Computed values

When BaMo2F8 (Immm) is calculated with SevenNet-l3i5 (machine-learned potential) (remark: not the ground state), the softest optical mode frequency at q = 0 (negative if unstable) is 43.49 1/cm.
When the (11-20) surface of La2ZnCrO6 (R-3) (5.5 Å film) is calculated with r2SCAN meta-GGA (remark: doubtful: the result may have an error that comes from the set-up or the analysis), the maximum site-projected spin moment is 1.634 μB.
When Hg substituting for Zn in CaScZn4 (F-43m) (1 in 16) is calculated with SevenNet-l3i5 (machine-learned potential), the substitutional energy is -0.1 eV.
When Cd$_2$Re$_3$Mn$_3$Ge$_4$ (Cmmm) is calculated with HSE06 hybrid DFT, the density of states within about 0.4 eV of the Fermi energy is 0.414 states/eV per atom, the near-E$_F$ spin polarization is -39.51 % and the maximum site-projected spin moment is 3.974 μB.
When a neutral Mo-site vacancy (VMo) (14-fold site) in dimolybdenum nitride (Mo$_2$N) (Pmmn) (24-atom simulation cell) is calculated with r2SCAN meta-GGA, the largest displacement magnitude among host-lattice atoms is 0.087 Å.
When a Sn$_6$MgBa$_2$(11-20) slab (P-3m1) (slab thickness = 13.9 Å) is calculated with v2-sregTM, the electron work function is 3.9 eV.
We ran r2SCAN meta-GGA on a neutral Cu vacancy in Au2CuZn4 (R-3m) (28-atom cell) (remark: doubtful) and found that its density of states within about 0.4 eV of the Fermi energy is 0.247 states/eV per atom.
We ran DFT (PBEsol) on KRbCd2F6 (Fm-3m) and found that its volume is 17 Å3/atom.